Computed values

When rhombohedral Ag2FeNi3O8 (R-3m, rhombohedral) is calculated with PBE+U, the calculated E_gap is 0.00 eV.